Crystal  Case  Functional  Remark  ¹¹⁵In isotropic hyperfine coupling constant [MHz]  Principal hyperfine parameter Aii of ¹¹⁵In (smallest in magnitude) [MHz]  Principal ¹¹⁵In hyperfine coupling constant of intermediate magnitude [MHz]  Principal hyperfine parameter Aii of ¹¹⁵In (largest in magnitude) [MHz]
amorphous InGaZnO4  In atom (neighbours O at 2.04, 2.07, 2.12, 2.14 and 2.20 Å; nearest metal Ga at 3.15 Å; 3.76 Å from the defect) at an O vacancy holding one H (charge 0; as H on metal; the missing O was bonded to 1 In, 2 Ga and 1 Zn; nearest metals Ga at 1.8 Å, Zn at 2.1 Å, In at 2.3 Å, Ga at 2.4 Å and In at 3.3 Å)  LAK on r2SCAN geometries  not checked against measurements; a learned potential made the glass; it may ionize in a larger cell; the isotropic part lacks core polarization; this form is never the stable one in HSE06  99.0  96.0  97.0  104